Calculated properties

When the reaction MoCp2Cl2* → Mo(cyclo[CCHCHCHCH])CpCl2* + H* on Mo(110) precovered with 1.7 (Cp) per nm² (in-plane cell area 1.75 nm²) is calculated with optB88-vdW//rev-vdW-DF2 (remark: the same calculation in rev-vdW-DF2 missed its lab check on clean surfaces' barriers; the barrier may be too low, as DFT didn't follow the whole path), the energy of the transition state less that on the clean surface, both relative to the gas is 0.15 eV.

We ran RPBE//rev-vdW-DF2 on the reaction H2O* → OH* + H* on Ru(10-15) precovered with 2.4 Me-amd per nm² (1.69 nm² cell, Me-amd: N,N'-dimethylacetamidinate) (remark: the clean surface's cell may differ in width) and found that its energy of the transition state less that on the clean surface, both relative to the gas is 0.33 eV.

We ran RPBE//rev-vdW-DF2 on the elementary step Si3H8(ads) + Cl(ads) → SiH3SiH2SiH2(ads) + HCl(ads) on tetragonal MoSi2(112) (Si termination) precovered with 8.1 Cl nm⁻² (in-plane cell area 1.24 nm²) (remark: the layer has a lower arrangement that the search missed; the barrier may be too high, as the path starts above the reactants' lowest state; the surface itself rearranges; the layer rearranges into a higher form than its reference, and a lower one may exist; may include a further rebuilding of the surface) and found that its energy of the transition state less that on the clean surface, both relative to the gas is 2.89 eV.

We ran RPBE//rev-vdW-DF2 on the reaction Ir(EtCp)(cod)* → Ir(cyclo[CCH2CH2CHCHCH2CH2CH])(EtCp)* + H* on Ir(211) precovered with 7.7 CO per nm² (1.82 nm² cell, cod: 1,5-cyclooctadiene) (remark: the barrier may be too high, as the path starts above the reactants' lowest state; the clean surface was searched harder than the layer; it binds differently on the clean surface) and found that its energy of the transition state less that on the clean surface, both relative to the gas is 4.38 eV.

We ran RPBE//rev-vdW-DF2 on the reaction NiCp2* → Ni(cyclo[CCHCHCHCH])(Cp)* + H* on Ni/Si-terminated NiSi(111) precovered with 7.8 Ni per nm² (in-plane cell area 1.54 nm²) (remark: the barrier may be far too high, as the path may not begin at the reactant's lowest pose; it binds differently on the clean surface) and found that its energy of the transition state less that on the clean surface, both relative to the gas is -0.56 eV.